DFT results

Compound & Symmetry & System & Functional & Remark & Result \\
\hline
RuTa$_{2}$Si$_{2}$ & C2/m, #12 & silver on the ruthenium site, 1-in-6 replacement & r²SCAN & - & ΔE$_{sub}$ 3.4 eV \\
Au$_{2}$Pd$_{6}$Zr (100) surface & C2/m, #12 & thickness t = 16.8 Å & HISS & doubtful: it includes the strain energy of another functional's geometry & surface energy 1.5 J m-2 \\